DFT results

- Mn3FeNi2 [P4/mmm], +3% biaxial strain in the (110) plane: DFT-r2SCAN average DOS within approximately ±0.2 eV of the Fermi level 0.468 states/eV per atom, degree of spin polarisation around E_F -35.67 %, largest local magnetic moment (spin contribution) 3.794 μ_B, energy relative to the unstrained structure 12.35 meV atom⁻¹, mean in-plane normal stress in the tension-positive convention 3.683 GPa
- Cd5SSeTe3 [R3m]: PET-OMAD-S (machine-learned potential) lowest zone-center optical phonon frequency (negative if imaginary) 20.15 cm⁻¹
- K2BaSrI6 [R3], -1.5% equibiaxial strain in (0001), other strain components zero: r2SCAN0 calculated minimum direct band gap 6.185 eV
- L12 PtNi3 [Pm-3m], biaxially strained by +1.5% in the (001) plane: MEAM (force field) V/N 12.1 Å³/atom
- MgGa2Se4 [P-42m]: DFT-PBEsol lowest zone-center optical phonon frequency (negative if imaginary) 74.32 cm⁻¹
- Fe3CoB2 [Fmm2]: SCAN (remark: doubtful: it includes the strain energy of another functional's geometry) formation energy from the elements -0.28 eV atom⁻¹
- GaB2Sb3 [P3m1]: DFT-PBEsol V/N 21.1 Å³/atom
- Co3Zn [P4/mmm]: DFT-HSE06 formation energy from the elements -0.12 eV atom⁻¹